First-principles data

* wurtzite GaN with Zn on 16.7% of the cation sites and Si on 16.7% of the cation sites, stress-free, one quasi-random Ga32Zn8Si8N48 cell: r²SCAN+rVV10 mean Z*⊥(N), perpendicular to c -2.62 e, average Born effective charge of N, ∥ c -2.74 e
* wurtzite Al0.67Sc0.33N alloyed with Y at 8.33% of the cation sites, (0001) film, +3% biaxial strain, one Al28Sc16Y4N48 SQS: r²SCAN+rVV10 mean Z*⊥(N), perpendicular to c -2.82 e, average Born effective charge of N, ∥ c -3.09 e
* wurtzite GaN with Be on 4.17% of the cation sites and Ti on 4.17% of the cation sites, stress-free, one quasi-random Ga44Be2Ti2N48 cell: r²SCAN+rVV10 mean Z*⊥(N), perpendicular to c -2.65 e, average Born effective charge of N, ∥ c -2.79 e
* Li-Ti co-doped wurtzite AlN with 2.08% Li and 4.17% Ti on the cation sites, fully relaxed, single Al45Ti2LiN48 SQS: r²SCAN+rVV10 mean Z*⊥(N), perpendicular to c -2.55 e, average Born effective charge of N, ∥ c -2.72 e
* Mg-Ge co-doped wurtzite AlN with 4.17% Mg and 4.17% Ge on the cation sites, fully relaxed, single Al44Mg2Ge2N48 SQS: r²SCAN+rVV10 mean Z*⊥(N), perpendicular to c -2.52 e, average Born effective charge of N, ∥ c -2.67 e
* wurtzite Ga0.75Sc0.25N alloyed with In at 2.08% of the cation sites, fully relaxed, single Ga35Sc12InN48 SQS: r²SCAN+rVV10 mean Z*⊥(N), perpendicular to c -2.78 e, average Born effective charge of N, ∥ c -2.92 e
* Ca-Si co-doped wurtzite AlN with 8.33% Ca and 8.33% Si on the cation sites, (0001) film, -2% biaxial strain, one Al40Ca4Si4N48 SQS: r²SCAN+rVV10 mean Z*⊥(N), perpendicular to c -2.56 e, average Born effective charge of N, ∥ c -2.70 e
* wurtzite Al0.75Sc0.25N alloyed with Ga at 8.33% of the cation sites, (0001) film, 0% biaxial strain, one Al32Sc12Ga4N48 SQS: r²SCAN+rVV10 mean Z*⊥(N), perpendicular to c -2.71 e, average Born effective charge of N, ∥ c -2.86 e
* wurtzite AlN with Ca on 8.33% of the cation sites and Zr on 8.33% of the cation sites, (0001) film at +2% biaxial strain, one quasi-random Al40Ca4Zr4N48 cell: r²SCAN+rVV10 mean Z*⊥(N), perpendicular to c -2.65 e, average Born effective charge of N, ∥ c -2.85 e
* Ca-Hf co-doped wurtzite AlN with 8.33% Ca and 8.33% Hf on the cation sites, (0001) film, 0% biaxial strain, one Al40Ca4Hf4N48 SQS: r²SCAN+rVV10 mean Z*⊥(N), perpendicular to c -2.62 e, average Born effective charge of N, ∥ c -2.80 e
* wurtzite Al0.75Sc0.25N with In on 12.5% of the cation sites, stress-free, one quasi-random Al30Sc12In6N48 cell: r²SCAN+rVV10 mean Z*⊥(N), perpendicular to c -2.72 e, average Born effective charge of N, ∥ c -2.88 e
* Zn-Zr co-doped wurtzite GaN with 25% Zn and 25% Zr on the cation sites, fully relaxed, single Ga24Zn12Zr12N48 SQS: r²SCAN+rVV10 mean Z*⊥(N), perpendicular to c -2.86 e, average Born effective charge of N, ∥ c -3.05 e
* Be-Sn co-doped wurtzite GaN with 8.33% Be and 8.33% Sn on the cation sites, fully relaxed, single Ga40Be4Sn4N48 SQS: r²SCAN+rVV10 mean Z*⊥(N), perpendicular to c -2.63 e, average Born effective charge of N, ∥ c -2.76 e
* Mg-Ta co-doped wurtzite AlN with 16.7% Mg and 8.33% Ta on the cation sites, (0001) film, 0% biaxial strain, one Al36Mg8Ta4N48 SQS: r²SCAN+rVV10 mean Z*⊥(N), perpendicular to c -2.56 e, average Born effective charge of N, ∥ c -2.73 e
* Mg,O-codoped wurtzite Al0.75Sc0.25N with 4.17% of the cation sites occupied by Mg and 4.17% of the anion sites by O, fully relaxed, single Al34Sc12Mg2N46O2 SQS: r²SCAN+rVV10 mean Z*⊥(N), perpendicular to c -2.70 e, average Born effective charge of N, ∥ c -2.83 e, mean Z*⊥(O), perpendicular to c -2.27 e, average Born effective charge of O, ∥ c -2.56 e
* wurtzite AlN with Mg on 8.33% of the cation sites and Hf on 8.33% of the cation sites, (0001) film at -1% biaxial strain, one quasi-random Al40Mg4Hf4N48 cell: r²SCAN+rVV10 mean Z*⊥(N), perpendicular to c -2.58 e, average Born effective charge of N, ∥ c -2.76 e
* wurtzite Al0.67Sc0.33N alloyed with Gd at 8.33% of the cation sites, fully relaxed, single Al28Sc16Gd4N48 SQS: r²SCAN+rVV10 mean Z*⊥(N), perpendicular to c -2.83 e, average Born effective charge of N, ∥ c -2.98 e
* wurtzite Al0.75Sc0.25N alloyed with La at 4.17% of the cation sites, fully relaxed, single Al34Sc12La2N48 SQS: r²SCAN+rVV10 mean Z*⊥(N), perpendicular to c -2.78 e, average Born effective charge of N, ∥ c -2.91 e
* wurtzite Al0.75Sc0.25N with Y on 8.33% of the cation sites, (0001) film at +1% biaxial strain, one quasi-random Al32Sc12Y4N48 cell: r²SCAN+rVV10 mean Z*⊥(N), perpendicular to c -2.77 e, average Born effective charge of N, ∥ c -2.95 e
* wurtzite GaN with Ca on 8.33% of the cation sites and Zr on 8.33% of the cation sites, stress-free, one quasi-random Ga40Ca4Zr4N48 cell: r²SCAN+rVV10 mean Z*⊥(N), perpendicular to c -2.73 e, average Born effective charge of N, ∥ c -2.89 e
* Mg-Zr co-doped wurtzite AlN with 25% Mg and 25% Zr on the cation sites, fully relaxed, single Al24Mg12Zr12N48 SQS: r²SCAN+rVV10 mean Z*⊥(N), perpendicular to c -2.76 e, average Born effective charge of N, ∥ c -2.98 e